Computed values

KO₂Rh in P6₃/mmc / r2SCAN / field gradient Vzz (O) -5.42 ×10²¹ V/m² / field gradient's asymmetry (O) 0.00 / quadrupole coupling size (O) 3.36 MHz / highest NQR line (O) 1.01 MHz
Co₃O₁₆P₄V in Pm / r2SCAN+U / field gradient Vzz (V) 3.14 ×10²¹ V/m² / field gradient's asymmetry (V) 0.22 / quadrupole coupling size (V) 3.95 MHz / highest NQR line (V) 0.842 MHz
RbCON₄H in P1̄ / r2SCAN / field gradient Vzz (Rb) -3.44 ×10²¹ V/m² / field gradient's asymmetry (Rb) 0.13 / quadrupole coupling size (Rb) 11.1 MHz / highest NQR line (Rb) 5.57 MHz / field gradient Vzz (C) 1.71 ×10²¹ V/m² / field gradient's asymmetry (C) 1
C₁₀H₂I₂O₂S₂ in P2₁/c / r2SCAN+rVV10 / field gradient Vzz (I) 120 ×10²¹ V/m² / field gradient's asymmetry (I) 0.11 / quadrupole coupling size (I) 1996 MHz / highest NQR line (I) 597 MHz
Ba₄FeO₈Ru in Cmmm / r2SCAN+U / field gradient Vzz (Fe) -9.86 ×10²¹ V/m² / field gradient's asymmetry (Fe) 0.01 / field gradient Vzz (Ru) -1.67 ×10²¹ V/m² / field gradient's asymmetry (Ru) 0.21 / quadrupole coupling size (Ru) 18.6 MHz / highest NQR line (Ru) 5.54 MHz
C11H21N2O5P in P21 / r2SCAN+rVV10 / field gradient Vzz (P) 5.23 ×10²¹ V/m² / field gradient's asymmetry (P) 0.94
haydeeite (Cl₂Cu₃H₆MgO₆) / r2SCAN+U+rVV10 / field gradient Vzz (H) 3.89 ×10²¹ V/m² / field gradient's asymmetry (H) 0.01 / quadrupole coupling size (H) 0.269 MHz / highest NQR line (H) 0.202 MHz / field gradient Vzz (Cl) 3.92 ×10²¹ V/m² / field gradient's asymmetry (Cl) 0.00
BaCl₉Cs₃Sr₂ in P3̄m1 / r2SCAN+rVV10 / field gradient Vzz (Ba) -8.18 ×10²¹ V/m² / field gradient's asymmetry (Ba) 0.00 / quadrupole coupling size (Ba) 46.7 MHz / highest NQR line (Ba) 23.4 MHz / field gradient Vzz (Sr) 0.58 ×10²¹ V/m² / field gradient's asymmetry (Sr) 0.00
Ba₁₂PdPt₅ in C2/m / r2SCAN+rVV10 / field gradient Vzz (Pd) -1.21 ×10²¹ V/m² / field gradient's asymmetry (Pd) 0.01 / quadrupole coupling size (Pd) 19.2 MHz / highest NQR line (Pd) 5.77 MHz
Cs₂F₄IrO₂ in C2/m / r2SCAN / field gradient Vzz (Cs) 3.12 ×10²¹ V/m² / field gradient's asymmetry (Cs) 0.12 / quadrupole coupling size (Cs) 0.259 MHz / highest NQR line (Cs) 0.055 MHz / field gradient Vzz (O) 9.60 ×10²¹ V/m² / field gradient's asymmetry (O) 0.35
AlCu₂RhSc₄ in R3̄m / r2SCAN / field gradient Vzz (Al) -0.83 ×10²¹ V/m² / field gradient's asymmetry (Al) 0.00 / quadrupole coupling size (Al) 2.96 MHz / highest NQR line (Al) 0.887 MHz
Br₈Co₂CsY in C2/m / r2SCAN+U+rVV10 / field gradient Vzz (Co) 0.97 ×10²¹ V/m² / field gradient's asymmetry (Co) 0.20 / quadrupole coupling size (Co) 9.88 MHz / highest NQR line (Co) 2.11 MHz
Fe₈Sc₃V in R3m / r2SCAN / field gradient Vzz (V) -0.43 ×10²¹ V/m² / field gradient's asymmetry (V) 0.00 / quadrupole coupling size (V) 0.543 MHz / highest NQR line (V) 0.116 MHz
MnO₈P₂Zn₂ in P2₁/c / r2SCAN+U / field gradient Vzz (Zn) 5.26 ×10²¹ V/m² / field gradient's asymmetry (Zn) 0.49 / quadrupole coupling size (Zn) 15.5 MHz / highest NQR line (Zn) 4.46 MHz / field gradient Vzz (Mn) -5.26 ×10²¹ V/m² / field gradient's asymmetry (Mn) 0.39
AsBa₂BiZn in P2₁/m / r2SCAN+rVV10 / field gradient Vzz (Zn) 11.0 ×10²¹ V/m² / field gradient's asymmetry (Zn) 0.60 / quadrupole coupling size (Zn) 32.3 MHz / highest NQR line (Zn) 9.13 MHz / field gradient Vzz (Bi) 25.6 ×10²¹ V/m² / field gradient's asymmetry (Bi) 1
Ge₂MnRh₃ in P6₃/mmc / r2SCAN / field gradient Vzz (Mn) -0.92 ×10²¹ V/m² / field gradient's asymmetry (Mn) 0.00 / quadrupole coupling size (Mn) 7.34 MHz / highest NQR line (Mn) 2.20 MHz / field gradient Vzz (Ge) 9.21 ×10²¹ V/m² / field gradient's asymmetry (Ge) 0.00
Ag₈GeTe₆ in P1 / r2SCAN+rVV10 / field gradient Vzz (Ge) -2.57 ×10²¹ V/m² / field gradient's asymmetry (Ge) 0.56 / quadrupole coupling size (Ge) 12.2 MHz / highest NQR line (Ge) 1.98 MHz
BaCu₈P₄ in I4/m / r2SCAN / field gradient Vzz (Ba) 7.68 ×10²¹ V/m² / field gradient's asymmetry (Ba) 0.00 / quadrupole coupling size (Ba) 43.8 MHz / highest NQR line (Ba) 21.9 MHz / field gradient Vzz (P) -1.47 ×10²¹ V/m² / field gradient's asymmetry (P) 0.68
Te₄Ti₅ in I4/m / r2SCAN / field gradient Vzz (Te) -6.34 ×10²¹ V/m² / field gradient's asymmetry (Te) 0.95
InTe₆Tl₉ in I4/m / r2SCAN+rVV10 / field gradient Vzz (In) -8.57 ×10²¹ V/m² / field gradient's asymmetry (In) 0.00 / quadrupole coupling size (In) 160 MHz / highest NQR line (In) 26.7 MHz
GdO₆Sr₂W in C2/m / r2SCAN+U / field gradient Vzz (Sr) -3.77 ×10²¹ V/m² / field gradient's asymmetry (Sr) 0.23 / quadrupole coupling size (Sr) 27.8 MHz / highest NQR line (Sr) 4.61 MHz / field gradient Vzz (Gd) -8.98 ×10²¹ V/m² / field gradient's asymmetry (Gd) 0.97
Al₂Ba₂O₅ in Imma / r2SCAN / field gradient Vzz (Ba) 13.9 ×10²¹ V/m² / field gradient's asymmetry (Ba) 0.18 / quadrupole coupling size (Ba) 79.2 MHz / highest NQR line (Ba) 39.8 MHz
Au₃BaGa₄ in P4/mmm / r2SCAN / field gradient Vzz (Ba) 6.31 ×10²¹ V/m² / field gradient's asymmetry (Ba) 0.00 / quadrupole coupling size (Ba) 36.0 MHz / highest NQR line (Ba) 18.0 MHz / field gradient Vzz (Ga) -3.59 ×10²¹ V/m² / field gradient's asymmetry (Ga) 0.75
AuPd₆Te in Fm3̄m / r2SCAN / field gradient Vzz (Pd) 9.00 ×10²¹ V/m² / field gradient's asymmetry (Pd) 0.11 / quadrupole coupling size (Pd) 144 MHz / highest NQR line (Pd) 43.0 MHz / field gradient Vzz (Au) 0.00 ×10²¹ V/m² / field gradient Vzz (Te) 0.00 ×10²¹ V/m²